Computed values

formula	symmetry	theory	net spin moment [μ_B/atom]
layered perovskite NaLaTiO4	-	r²SCAN	0.00
monoclinic MgZnGaBr7	Cc	HSE	0.00